Simulation summary

We ran r2SCAN+rVV10 on the reaction Mg-O + HCl → Mg-Cl + H-O of one molecule with one Mg-O bond in a-MgSiO3 (typical site, 2.1 Å Mg–O bond between the attacked Mg (bonded to 5 O) and the leaving O (bonded to 1 Si and 3 Mg, at 89°, 94° and 141° to the bond), product side) (remark: a learned potential made the glass; other bonds change too; the molecule falls apart with no barrier) and found that its Bader charge of the attacked Mg is 1.68 e, its Bader charge of the leaving O is -1.52 e, its Bader charge of the molecule's Cl is -0.83 e and its Bader charge of the transferred H is 0.68 e.